Formula	Symmetry	Theory	Imaginary dielectric function ε$_2$ (interband only) at 3 eV	Imaginary dielectric function ε$_2$ (interband only) at 5 eV
Sc$_4$AuGaO	Cmcm	DFT-r2SCAN	13	6.3